Computed values

DFT-HSE06 run on Si, Fe interstitial, charge 0, spin 1, about Td symmetry, nucleus: Si with 4 Si at 2.36 Å, 6.09 Å from the atom with the most spin, mean of 24 alike (remark: the isotropic part lacks core polarization) finished: isotropic ²⁹Si hyperfine coupling a = 1.06 MHz, axial ²⁹Si hyperfine coupling b (A∥ = a + 2b) = -0.17 MHz